compound; case; theory; remark; result
TiSi(210) surface reaction SiBr₄* → SiBr₃* + Br* (Si-terminated slab, cell edges b < c < a); -; harmonic transition-state theory on RPBE//rev-vdW-DF2; "the saddle is mainly another motion than the bond's breaking; the reactant is unbound in this method, so this means little"; "log10 k_fwd (s⁻¹) at 200 °C 9.5; log10 k_fwd (s⁻¹) at 300 °C 10.1; log10 k_fwd (s⁻¹) at 400 °C 10.4"
gaseous MoF2Cl; name: chlorodifluoromolybdenum; ωB97X-D3(BJ); -; "Mo–F distance (center to ligand) 1.852 angstrom; distance between Mo and Cl 2.250 angstrom; smallest chlorine–molybdenum–fluorine angle 119 degrees; max. bond angle Cl-Mo-F 120 degrees; θ_F-Mo-F 121 degrees"
attack of aqueous F⁻, accompanied by NH₄⁺, on SiO₂ (modeled by the Si(OSiH₃)₃-OH cluster) with rupture of the Si–O bond; associative route in 1 M pre-associated etchant with 3 extra explicit solvent waters; ωB97M-V/C-PCM//B3LYP-D4; "this method missed its lab check; the change with temperature is unreliable"; log10 of the Eyring rate constant per bond (s⁻¹) at 80 °C and 1 M preassociated etchant 2.0
Nb-doped 2H-MoSe₂ (P63/mmc) with 2% of Mo sites substituted (3.2×10²⁰ cm⁻³); bulk layered material, neutral dopants in a periodic supercell, r2SCAN+rVV10 lattice constants of the pristine host; r2SCAN on r2SCAN+rVV10 geometries; not checked against measurements; SOC-induced change in E_VBM − EF (undoped host, rigid-band approximation, same hole concentration) 0.001 eV